DFT results

We ran DFT (r2SCAN) on ZrV3B8 (No. 191) and found that its formation energy is -0.8 eV atom⁻¹.